Calculated properties

r2SCAN gives the (131) surface of Fe2Rh in Cmcm a surface energy γ of 2.34 J m-2.

HSE06 gives CrS<sub>24</sub>Ti<sub>7</sub> in Cm a calculated VBM–CBM gap of 1.15 eV.

r2SCAN predicts that the (100) surface of BaRu6O12 in P4/n has a ΔE_H* (r2SCAN) of -1.127 eV, an adsorption energy of CO calculated with the r²SCAN functional of -2.57 eV and a r²SCAN adsorption energy difference ΔE_H − ΔE_CO of 1.44 eV.

HSE06 gives Bi<sub>2</sub>ClO<sub>4</sub>Sm in P4/mmm (remark: 4f levels left out) a calculated minimum direct energy gap of 2.73 eV.

r2SCAN predicts that the (310) surface plane of B<sub>2</sub>CoFe<sub>4</sub>Si in I4/mcm has a surface energy γ of 2.42 J m-2.

r2SCAN gives MoNb<sub>7</sub> in P-6m2 a mean atomic volume of 18.2 A^3/atom.

r2SCAN predicts that the (310) surface plane of NaPt<sub>4</sub>Si<sub>4</sub> in I422 has a surface energy γ of 1.15 J m-2.

r2SCAN predicts that Br<sub>6</sub>Cs<sub>2</sub>RbY in Fm-3m has a net magnetic moment μ of 0.00 μB per atom.

r2SCAN+rVV10 gives NH₄PbI₃ in Pnma a crystal density of 4.79 g/cm3, an energy above the lowest-energy combination of other phases of 2 meV atom⁻¹ and a cohesive energy E<sub>c</sub> of 2.98 eV/atom.

r2SCAN gives the (100) surface of Fe2CoAl in P4/nmm (slab: large) a ΔE_O* (r2SCAN) of -1.262 eV.

r2SCAN predicts that the (001) surface plane of AlMn<sub>5</sub>Ti<sub>6</sub> in Immm has a ΔE_H* (r2SCAN) of -0.941 eV, an adsorption energy of CO calculated with the r²SCAN functional of -2.68 eV and a r²SCAN adsorption energy difference ΔE_H − ΔE_CO of 1.74 eV.

r2SCAN+rVV10 predicts that beta-CdIn<sub>2</sub>Se<sub>4</sub> in I-4 has a crystal density of 5.46 g/cm3, an energy above the lowest-energy combination of other phases of -25 meV atom⁻¹ and a cohesive energy E<sub>c</sub> of 3.20 eV/atom. Experiment gives it a density of 5.54 g/cm³ (β).

r2SCAN predicts that Cu<sub>3</sub>LaNi<sub>4</sub>O<sub>12</sub> in Im-3 has a shear modulus G of 98 GPa and a Young's modulus (Y) of 256 GPa.

HSE06 gives HoAgS2 in P3m1 (remark: 4f levels left out) a calculated minimum direct energy gap of 3.25 eV.

r2SCAN gives the (210) surface plane of InLaO<sub>4</sub>Sr in Pnma a surface energy γ of 0.98 J m-2.

r2SCAN predicts that ordered Cu<sub>2</sub>Sn<sub>0.5</sub>Ge<sub>0.5</sub> in Cmcm has a bulk modulus of 119 GPa.